Calculated properties

gaseous ZrCl2(NMe2), name: dichloro(dimethylamido)zirconium; binary-encounter-Bethe (BEB) theory on G0W0 levels//ωB97X-D3(BJ) (remark: not checked against measurements); maximum total electron ionization cross section σ_max 20.3 Å²; electron energy at the ionization cross section maximum 70 eV
Ir(CH₂CHCH₂)(CO)₃* → Ir(CO)₃* + CH₂CHCH₂* on NH-precovered Ir(111) (5.6 NH/nm²), surface cell area 1.61 nm²; harmonic transition-state theory on optB88-vdW//rev-vdW-DF2 (remark: the same calculation in rev-vdW-DF2 missed its lab check on clean surfaces' barriers; a bond is so stretched that an adsorbate may be little more than its pieces; a ligand is bound by another atom than usual; the layer rearranges into a higher form than its reference, and a lower one may exist; an adsorbed state may be short-lived; the layer has a lower arrangement that the search missed; the barrier may be far too high, as the path may not begin at the reactant's lowest pose; the search may have missed a lower arrangement of the layer; the barrier may be far too high, as the top wasn't joined to the reactant; no saddle, as the path falls straight to the products; may be too fast, as any rise to the separated fragments isn't counted); log10 of the forward rate coefficient in s⁻¹ at 200 °C 2.6; log10 of the forward rate coefficient in s⁻¹ at 300 °C 4.3; log10 of the forward rate coefficient in s⁻¹ at 400 °C 5.5
CHF3 adsorbed on Ge(100)-(2×1), with one OH and one H on each dimer, and every OH on the same side of the row, coverage 0.78 per nm², intact; r²SCAN+rVV10; E_def(surface) 0.03 eV; E_def(adsorbate) 0.01 eV; adsorbate-surface interaction energy E_int at the adsorbed geometry -0.43 eV; adsorption energy contribution from nonlocal vdW correlation -0.18 eV; ΔZPE_ads 0.02 eV; highest normal-mode wavenumber of the adsorbate in the harmonic approximation 3163 cm-1
NH₂/NH-terminated β-Si₃N₄(0001) (6.0 NH₂ nm⁻², 6.0 NH nm⁻²), band of the Si-N stretch of NH2 bonded to Si (mixed with the antisymmetric Si-N stretch of NH bonded to two Si; 3 modes per cell) at the reacting site after the step N-H* + N-Hf(NH2)3* → (N)2Hf(NH2)2* + NH3 (earlier: HfCl4 binds at N-H and loses Cl as HCl, then NH3 replaces the grafted group's Cl with NH2, releasing HCl (three times)), cell area 1.5 nm²; r²SCAN+rVV10 (remark: the product may have lower forms; less sure, as it couples to atoms that were held); assigned motion's contribution to the vibrational band 40 %
(011̄2) face of α-AlF₃ after addition of one AlF₃ formula unit, ligand transfer F* + B(CH3)3 → CH3* + BF(CH3)2, which hands CH3 to the added Al atom (originally bonded to 5 F), 1.92 nm² surface cell; r²SCAN+rVV10 (remark: this method missed its lab check on barriers; a higher saddle may lie on the way; the saddle covers only a later part of the step); forward activation barrier starting from the adsorbed reactant 1.40 eV; TS energy relative to separated reactants 0.67 eV; overall activation barrier including product desorption (maximum energy increase from any state to a subsequent one) 1.40 eV
reaction Ni(CH3CH(CH3)NCHCHNC(CH3)CH3)(iPr-dad)* → Ni(iPr-dad)* + CH3CH(CH3)NCHCHNC(CH3)CH3* on Ni(111), iPr-dad: 1,4-diisopropyl-1,4-diazabutadiene; harmonic transition-state theory on optB88-vdW//rev-vdW-DF2 (remark: the same calculation in rev-vdW-DF2 missed its lab check on barriers; the saddle has no imaginary mode on a rigid slab; close to its periodic image, so may depend on the cell's size); log10 of the backward rate constant in site⁻¹ s⁻¹ at 300 °C and unit coverages 1.7
baddeleyite-type hafnia, Al_Hf–Al_Hf pair, charge -1, spin 1/2, about C1 symmetry, nucleus: O with 1 Al at 1.85 Å and 2 Hf at 2.17 to 2.20 Å, 2.38 Å from the atom with the most spin; r²SCAN on HSE06 geometries (remark: this charge is never the stable one; in a test radical the isotropic part was over 25% off the all-electron value); a_iso(¹⁷O) -52.3 MHz; ¹⁷O anisotropic HFCC A_aniso (A∥ = A_iso + 2A_aniso) -36.0 MHz
amorphous phase of InGaZnO₄ (3 K/ps quench), O atom (bonded to 1 In and 2 Ga; 2.87 Å from the defect) at an O vacancy (charge +2; the missing O was bonded to 1 In and 1 Ga; nearest metals In at 2.3 Å, Zn at 2.9 Å, Ga at 3.1 Å, In at 3.2 Å and In at 3.3 Å); HSE06 on r²SCAN geometries (remark: such values missed their lab check; a learned potential made the glass; includes a lasting rearrangement of the glass); nuclear quadrupole coupling constant C_Q of ¹⁷O 5.48 MHz
surface formed by adsorbing 28.3 O per nm² on clean NiSi(010) (Miller indices in the Pnma cell whose shortest axis is b), reaction O(g) → O(surface), 1.13 nm² surface cell; RPBE//r²SCAN+rVV10 (remark: not checked against measurements; a rebuilt layer, which a real surface needn't reach; r2SCAN+rVV10's magnetism here may be an artefact; the starting surface has a lower form); mean energy change of the reaction on going from zero to this coverage -6.26 eV
cubic yttria, Hf_Y–Al_Y pair, net charge -1, two Y sites with Y–O bond lengths of 2.25–2.33 Å (×6) and 2.28 Å (×6) respectively; r²SCAN (remark: such values missed their lab check); defect-induced change in the 1s binding energy of one oxygen atom 1.9 Å from the center of the defect (initial-state model, relative to the perfect crystal) -0.58 eV; defect-induced change in the 1s binding energy of one oxygen atom 2.0 Å from the center of the defect (initial-state model, relative to the perfect crystal) -0.31 eV; defect-induced change in the 1s binding energy of one oxygen atom 2.3 Å from the center of the defect (initial-state model, relative to the perfect crystal) 0.18 eV; defect-induced change in the 1s binding energy of one oxygen atom 2.9 Å from the center of the defect (initial-state model, relative to the perfect crystal) -0.65 eV; defect-induced change in the 1s binding energy of one oxygen atom 3.2 Å from the center of the defect (initial-state model, relative to the perfect crystal) -0.01 eV; initial-state O 1s ΔBE referenced to the defect-free host (1 atom, distance to defect center 3.3 Å, algebraic minimum over 2 nonequivalent sites at that distance) -0.97 eV
pristine Mo(110) slab, loss peak (mostly the antisymmetric stretch of H bonded to Mo and Si) in the infrared difference spectrum (after less before, reacting groups only, field normal to the surface, 20 cm-1 line width) of the step SiH3* → SiH2* + H* (earlier: SiH4 dissociates at its bond to H), cell area 1.1 nm²; r²SCAN+rVV10 (remark: not checked against measurements; the product may have lower forms); IR intensity loss per cell (equivalent single line of the same peak height) 2.1 km/mol
α-quartz SiO₂(0001), 9.7 geminal silanols/nm², after OH → F exchange of 9.7 per nm², one impact of a neutral 25 eV Ar atom, normal-incidence trajectory, lateral offset 1.19 Å from F (1.3 Å above top) and 1.39 Å from Si (at top), T = 0 K, depths from the top host atom (positive into the slab); r²SCAN molecular dynamics (remark: one trajectory, not a mean); projectile kinetic energy E_k at time 1.2 fs 25.01 eV; projectile kinetic energy E_k at time 7.1 fs 24.88 eV; projectile kinetic energy E_k at time 13.1 fs 23.77 eV; projectile kinetic energy E_k at time 19.3 fs 19.10 eV; projectile kinetic energy E_k at time 20.7 fs 17.92 eV; projectile kinetic energy E_k at time 26.5 fs 15.52 eV
tetragonal ZrSiO₄ (zirconium silicate) [I4₁/amd, no. 141], V_O–F_O pair, charge 0, spin 1/2, about Cs symmetry, nucleus: Zr with 7 O at 2.08 to 2.29 Å and 1 F at 2.09 Å, 4.37 Å from the atom with the most spin; r²SCAN on HSE06 geometries (remark: not checked against measurements; this charge is never the stable one); C_Q(⁹¹Zr) -20.7 MHz
BN in the cubic F-43m structure with 3.12% of the N atoms replaced by Si (2.7×10²¹ cm⁻³), periodic array of neutral dopants, at the undoped r2SCAN lattice, a competing form, site symmetry -43m; r²SCAN (remark: not checked against measurements); energy above the most stable configuration (3m site symmetry) 0.15 eV; mean radius R_1 of the first coordination shell of Si 1.806 Å; distance of Si from the ideal lattice position 0.00 Å; magnetic moment per dopant atom 1 Bohr magnetons
wurtzite gallium nitride, Mn_Ga–Li_Ga pair, charge +1, spin 1/2, about Cs symmetry, nucleus: Ga with 4 N at 1.93 to 2.02 Å, 3.2 Å from the atom with the most spin, mean of 2 alike; HSE (remark: the ground state is unsure; may not be the lowest state of this charge; may be spin-contaminated); C_Q(⁶⁹Ga) 21.7 MHz; asymmetry parameter of the electric-field-gradient (EFG) tensor 0.16; Voronoi atomic spin population ρ 0.008 electrons; s contribution to the site's PAW-sphere spin magnetisation 0.003 electrons; integrated p spin density inside the atomic PAW sphere 0.006 electrons
gas-phase dissociative electron attachment e⁻ + IrCp(vtms)(CO) → IrCp(CO)⁻ + SiMe3(vinyl), vtms: vinyltrimethylsilane; r²SCAN-D4//ωB97X-D3(BJ) (remark: not checked against measurements); thermochemical threshold E_th(0 K) 1.08 eV